First-principles data

compound & case & method & remark & result \\
\hline
amorphous SiO2 with 4.1 F per nm² & etch step (*O)SiF3 + NF3(g) → *ONF2 + SiF4(g) (NF3 breaking the last Si-O back bond; once the site has reacted with 1 HF), at the Si that starts bonded to F at 1.56, F at 1.57, F at 1.57 and O at 1.61 Å, whose 1.61 Å bond breaks, 1.45 nm² cell & r²SCAN+rVV10 & one patch of a glass that a learned potential made; one site of one small amorphous model; the surface is metastable, as it has a lower form & change Δp in the outward component of the cell's electric dipole moment from the starting surface to the activated complex 0.26 e Å; Δμ per cell along the outward normal (final minus initial surface, any gaseous product removed) -0.08 e Å \\
amorphous Si3N4 with 4.3 NH2 and 4.3 NH per nm² & etch step (*N)2SiF2 + HCl(g) → (*N)SiClF2 + *NH (HCl breaking the Si-N back bond; once the site has reacted with 1 HF), at the Si that starts bonded to F at 1.59, F at 1.60, N at 1.71 and N at 1.73 Å, whose 1.71 Å bond breaks, 1.16 nm² cell & r²SCAN+rVV10 & its edge-sharing tetrahedra may be unusually reactive; one patch of a glass that a learned potential made; one site of one small amorphous model; the surface is metastable, as it has a lower form & dipole change Δμ per cell along the outward surface normal (adsorbed-product state minus starting surface) 0.03 e Å \\